Calculations on tetragonal Cs3Mn2Cl2F5 [I4/mmm] with r2SCAN+U yield an atomic volume of 21 Å3/atom.